First-principles data

r²SCAN run on NdRuAsO [P4/nmm] finished: interband ε_2 at 3 eV = 10, interband ε_2 at 5 eV = 5.6
r²SCAN run on LaPd4In2Ga [R-3m] finished: interband ε_2 at 0.5 eV = 73, interband ε_2 at 0.75 eV = 42, interband ε_2 at 1 eV = 38, interband ε_2 at 1.25 eV = 20, interband ε_2 at 1.5 eV = 15, interband ε_2 at 2 eV = 7.2